Simulation summary

At the r2SCAN+rVV10 level, Hf1 Se2 Tl1 [R-3m, #166] shows a plasma frequency for light polarized along a of 4.78 eV, a plasma frequency ω_p along b of 4.78 eV, an unscreened plasma frequency along c of 1.20 eV and a largest plasma energy ħω_p along any direction of 4.78 eV.

According to r2SCAN+rVV10, Li3 Se8 Sn4 [C2/m, #12] has a plasma frequency for light polarized along a of 3.56 eV, a plasma frequency ω_p along b of 2.70 eV, an unscreened plasma frequency along c of 3.40 eV and a largest plasma energy ħω_p along any direction of 3.57 eV.

At the r2SCAN+rVV10 level, Li1 Sb4 Se7 [P-3m1, #164] shows a plasma frequency for light polarized along a of 1.92 eV, a plasma frequency ω_p along b of 1.92 eV, an unscreened plasma frequency along c of 0.96 eV and a largest plasma energy ħω_p along any direction of 1.92 eV.

According to r2SCAN+rVV10, In1 Pb4 Te5 [I4/mmm, #139] has a plasma frequency for light polarized along a of 2.44 eV, a plasma frequency ω_p along b of 2.44 eV, an unscreened plasma frequency along c of 1.29 eV and a largest plasma energy ħω_p along any direction of 2.44 eV.

At the r2SCAN+rVV10 level, ordered YTe0.2Se0.8 [C2/m, #12] shows a plasma frequency for light polarized along a of 3.93 eV, a plasma frequency ω_p along b of 4.63 eV, an unscreened plasma frequency along c of 4.08 eV and a largest plasma energy ħω_p along any direction of 4.67 eV.

According to r2SCAN+rVV10, Au2 Ga2 In1 [P-3m1, #164] has a plasma frequency for light polarized along a of 8.13 eV, a plasma frequency ω_p along b of 8.13 eV, an unscreened plasma frequency along c of 7.27 eV and a largest plasma energy ħω_p along any direction of 8.13 eV.

According to r2SCAN+rVV10, Bi2 Sb1 Se4 [C2/m, #12] has a plasma frequency for light polarized along a of 2.04 eV, a plasma frequency ω_p along b of 3.14 eV, an unscreened plasma frequency along c of 2.09 eV and a largest plasma energy ħω_p along any direction of 3.14 eV.

At the r2SCAN+rVV10 level, Cu2GeSe4 [I-42m] shows a plasma frequency for light polarized along a of 3.46 eV, a plasma frequency ω_p along b of 3.46 eV, an unscreened plasma frequency along c of 3.34 eV and a largest plasma energy ħω_p along any direction of 3.46 eV.